[HSE06+D3] magnesium telluride in No. 166, two-dimensional crystal, number of layers: 2: mean distance to the nearest neighbour = 2.778 Å, height between the outermost atoms = 10.84 Å, mean spacing of the layers = 7.169 Å
[MS2] Pb₄S₃Te in No. 38, neutral lead-on-tellurium antisite defect, 32-atom supercell, referenced to the pure elements (remark: doubtful: it includes the strain energy of another functional's geometry): defect formation energy = 2.50 eV
[BEEF-vdW] Ba₂AuO₂I in No. 166, (112̄0) face, 10.8 Å thick: electron affinity = 2.31 eV
[DFT (PBEsol)] W8Ru in I4/mmm, (110) surface, 13.3 Å film: work function = 5.09 eV
[MS0] gamma-tellurium(IV) oxide, oxygen-site phosphorus (next to 1 Te), 12.5% P doping: calculated gap between filled and empty levels = 0.901 eV
[hybrid DFT (HSE06)] Ni6Cu3Sn2Sb in P-3m1: calculated band gap = 0.00 eV
[r²SCAN+rVV10] ZrTiGeSi₃ in No. 5, (100) face, 6.5 Å thick: density of states within about 0.2 eV of the Fermi level = 0.545 states/eV per atom
[PBEsol+DMFT] Hf₂Ta₃Nb₂C₇ in No. 166, niobium-site manganese, 16.7% Mn doping: largest lasting moment of a d shell in the paramagnet = 2.247 μB, largest instantaneous moment of a d shell = 2.741 μB
[hybrid DFT (HSE06)] La₅GaSe₄ in No. 87, (100) face, 14.4 Å thick: calculated band gap = 0.00 eV
[hybrid DFT (HSE06)] Hf₂GaC in No. 166, (112̄0) face, 4.9 Å thick: calculated band gap = 0.00 eV
[GAM] Pb3Sn2S3Se2 in I4mm, (110) surface, 11.8 Å film (remark: doubtful: it includes the strain energy of another functional's geometry): surface energy = 0.03 J/m2
[hybrid DFT (HSE06)] MgIrP in P21/c, Pt substituting for Ir, 25% Pt: density of states within about 0.4 eV of the Fermi level = 0.185 states/eV per atom
[DFT (PBEsol)] Y₃MoC₃ in No. 63, neutral molybdenum vacancy, cell size N_atoms = 28: density of states within about 0.4 eV of the Fermi level = 0.401 states/eV per atom
[HSEsol] PbZnSeTe in No. 156, two-dimensional crystal, 1-layer slab: calculated band gap = 1.89 eV
[HSE06@PBE] SnGeS₃ in No. 14, two-dimensional crystal, 1-layer slab: ionization energy = 6.09 eV
[PET-OMAD-S (machine-learned potential)] Sn₅Ge₃Si₄ in No. 1, neutral germanium vacancy (next to 1 Ge, 2 Si and 1 Sn), 24-atom supercell, referenced to the pure elements: defect formation energy = 1.34 eV